{"formula": "RuAl", "sg": "Pm-3m", "case": "Ru on Al's site", "xc": "r2SCAN", "relaxation volume V_rel calculated with a supercell of 216 lattice sites [Å³]": 2.4, "d_min(defect–Ru) [Å]": 2.60, "QTAIM charge of the Ru defect atom [e]": 0.07, "local magnetic moment of the Ru defect atom, positive when parallel to the cell's total moment [Bohr magnetons]": 1.42}
{"formula": "sapphire (aluminum(III) oxide)", "case": "Mg-H pair (Mg_Al–H_i), in its lowest form at each charge", "xc": "HSE06", "remark": "the pair may not be bound; not checked against measurements", "relaxation volume at charge -2, Fermi level at the top of the valence band [Å³]": 10.6, "trace of the relaxation volume tensor for q = -2, E_F at the CBM [Å³]": -5.8, "strain derivative of the defect formation energy, dE_f/dε, for biaxial tension in the (001) plane, q = -2, E_F at the VBM [meV/%]": -577, "strain derivative of the defect formation energy for uniaxial stress along [100] (tensile strain positive), charge state -2, E_F at the VBM, minimum over defect orientations [meV/%]": -227, "upper limit over orientations of the formation energy vs. tensile strain slope, uniaxial stress along [100], charge -2, Fermi energy at the valence band edge [meV/%]": -187}
{"formula": "rocksalt tantalum(IV) carbide", "case": "interstitial H (H_i), in the lowest form on its migration path", "xc": "RPBE", "remark": "not checked against measurements", "Ω_rel [Å³]": 3.4}
{"formula": "sinoite (disilicon dinitride oxide)", "case": "Sb-on-Si substitution (SbSi), in its lowest form at each charge", "xc": "r2SCAN", "remark": "not checked against measurements", "relaxation volume at charge +1, Fermi level at the top of the valence band [Å³]": 6.4, "trace of the relaxation volume tensor for q = +1, E_F at the CBM [Å³]": 17.0, "strain derivative of the defect formation energy, dE_f/dε, for biaxial tension in the (001) plane, q = +1, E_F at the VBM [meV/%]": -90, "rate of change of formation energy with axial tensile strain, stress applied along [100] only, charge +1, electron chemical potential at the valence band maximum [meV/%]": -34}
{"formula": "cubic trimolybdenum silicide (Mo3Si)", "sg": "No. 223", "case": "N substituting for Mo in an off-center position", "xc": "r2SCAN", "relaxation volume V_rel calculated with a supercell of 216 lattice sites [Å³]": -3.1, "d_min(defect–Si) [Å]": 1.79, "N defect-atom offset from the site center, Δr [Å]": 1.26, "QTAIM charge of the N defect atom [e]": -1.73}
{"formula": "B4 zinc monoxide", "case": "Fe-on-Zn substitution (FeZn), in its lowest form at each charge", "xc": "HSEsol", "remark": "not checked against measurements", "relaxation volume at charge +1, Fermi level at the top of the valence band [Å³]": 2.0, "trace of the relaxation volume tensor for q = +1, E_F at the CBM [Å³]": 4.4, "strain derivative of the defect formation energy, dE_f/dε, for biaxial tension in the (001) plane, q = +1, E_F at the VBM [meV/%]": -37, "rate of change of formation energy with axial tensile strain, stress applied along [100] only, charge +1, electron chemical potential at the valence band maximum [meV/%]": -10}
{"formula": "4H-carborundum", "case": "P-vacancy pair (PC–VC), in its lowest form at each charge", "xc": "r2SCAN", "remark": "not checked against measurements", "relaxation volume at charge +2, Fermi level at the top of the valence band [Å³]": 10.5, "trace of the relaxation volume tensor for q = +2, E_F at the CBM [Å³]": 11.2, "strain derivative of the defect formation energy, dE_f/dε, for biaxial tension in the (001) plane, q = +2, E_F at the VBM [meV/%]": -286, "strain derivative of the defect formation energy for uniaxial stress along [100] (tensile strain positive), charge state +2, E_F at the VBM, minimum over defect orientations [meV/%]": -176, "upper limit over orientations of the formation energy vs. tensile strain slope, uniaxial stress along [100], charge +2, Fermi energy at the valence band edge [meV/%]": -21}
{"formula": "orthorhombic Cu3Al", "sg": "No. 59", "case": "interstitial C (C_i), with the a axis shorter than b", "xc": "r2SCAN", "relaxation volume V_rel calculated with a supercell of 192 lattice sites [Å³]": 9.9, "d_min(defect–Cu) [Å]": 1.94, "QTAIM charge of the C defect atom [e]": -1.96}
{"formula": "monoclinic indium gallium zinc oxide (InGaZnO4)", "sg": "No. 10", "case": "Zn-H pair (Zn_Ga–H_i), with its cations ordered, in its lowest form at each charge", "xc": "HSEsol", "remark": "not checked against measurements", "relaxation volume in charge state 0 [Å³]": 6.2, "formation energy sensitivity to equibiaxial tensile strain in the (001) plane for the defect with charge 0, ∂E_form/∂ε [meV/%]": -3, "formation energy change per unit tensile strain under [100] uniaxial stress, defect charge 0 [meV/%]": -6}
{"formula": "beta-trisilicon tetranitride", "sg": "No. 176", "case": "Mg-on-Si substitution (MgSi), in its lowest form at each charge", "xc": "r2SCAN", "remark": "not checked against measurements", "relaxation volume at charge -2, Fermi level at the top of the valence band [Å³]": 10.2, "trace of the relaxation volume tensor for q = -2, E_F at the CBM [Å³]": 5.6, "strain derivative of the defect formation energy, dE_f/dε, for biaxial tension in the (001) plane, q = -2, E_F at the VBM [meV/%]": -214, "strain derivative of the defect formation energy for uniaxial stress along [100] (tensile strain positive), charge state -2, E_F at the VBM, minimum over defect orientations [meV/%]": -99, "upper limit over orientations of the formation energy vs. tensile strain slope, uniaxial stress along [100], charge -2, Fermi energy at the valence band edge [meV/%]": -23}
{"formula": "wurtzite gallium mononitride", "case": "F-vacancy pair (FN–VN), in the lowest form on its migration path", "xc": "r2SCAN", "remark": "the pair may not be bound; a rival form or path lies close; not checked against measurements", "relaxation volume at charge +3, Fermi level at the top of the valence band [Å³]": 7.5, "trace of the relaxation volume tensor for q = +3, E_F at the CBM [Å³]": 24.6}
{"formula": "monoclinic zirconium(IV) oxide", "sg": "No. 14", "case": "C-N pair (CO–NO), in its lowest form at each charge", "xc": "HSE06", "remark": "not checked against measurements", "relaxation volume at charge +1, Fermi level at the top of the valence band [Å³]": 1.7, "trace of the relaxation volume tensor for q = +1, E_F at the CBM [Å³]": 1.1, "strain derivative of the defect formation energy, dE_f/dε, for biaxial tension in the (001) plane, q = +1, E_F at the VBM [meV/%]": 51, "rate of change of formation energy with axial tensile strain, stress applied along [100] only, charge +1, electron chemical potential at the valence band maximum [meV/%]": -8}
{"formula": "diamond cubic elemental silicon", "sg": "No. 227", "case": "interstitial Tc (Tc_i), in its lowest form at each charge", "xc": "HSE06", "relaxation volume in charge state 0 [Å³]": 1.1, "minimum dE_f/dε over defect orientations for biaxial tensile strain in the (001) plane, charge state 0 [meV/%]": -23, "upper bound over defect orientations of the formation energy change per unit tensile biaxial strain in the (001) plane, defect charge 0 [meV/%]": -1, "strain derivative of the defect formation energy for uniaxial stress along [110] (tensile strain positive), charge state 0, minimum over defect orientations [meV/%]": -11, "strain derivative of the defect formation energy for uniaxial stress along [110] (tensile strain positive), charge state 0, maximum over defect orientations [meV/%]": 0}
{"formula": "zincblende Si0.5Ge0.5", "sg": "No. 216", "case": "interstitial Pt (Pt_i), an ordered alloy, in the lowest form on its migration path", "xc": "HSE06", "remark": "not checked against measurements", "relaxation volume in charge state 0 [Å³]": 15.0}
{"formula": "TiB2", "sg": "P6/mmm", "case": "O migration by the interstitial mechanism, at the highest saddle for diffusion within the (001) plane, O next to 2 B", "xc": "r2SCAN", "remark": "rough, from a coarse k-mesh", "Ω_rel [Å³]": 10.5}
{"formula": "beta-gallium sesquioxide", "sg": "No. 12", "case": "Ge-vacancy pair (GeGa–VGa), in its lowest form at each charge", "xc": "DD-r2SCAN", "remark": "not checked against measurements", "relaxation volume at charge -2, Fermi level at the top of the valence band [Å³]": -0.2, "trace of the relaxation volume tensor for q = -2, E_F at the CBM [Å³]": -14.6, "strain derivative of the defect formation energy, dE_f/dε, for biaxial tension in the (001) plane, q = -2, E_F at the VBM [meV/%]": 96, "rate of change of formation energy with axial tensile strain, stress applied along [100] only, charge -2, electron chemical potential at the valence band maximum [meV/%]": -94}